Computed values

Compound & System & Functional & Remark & Surface energy (mean of both faces) [J/m2] & Energy relative to the bulk α (corundum, R-3c) phase [meV per cation] \\
\hline
a free-standing (010) film of 5 cation layers cut from θ (C2/m) Al2O3 & indexed on a 11.8 × 2.9 × 5.6 Å cell, bare & one-shot HSE06 on r2SCAN+rVV10 orbitals and geometries & not checked against measurements; it may have no barrier to the lower form; only metastable & 2.09 & 882.6 \\